Simulation summary

Crystal	Space group	Functional	Resistivity of a square wire of width 8 nm at room temperature [uOhm cm]
Y3C2	P-3m1, #164	DFT (PBEsol)	56.1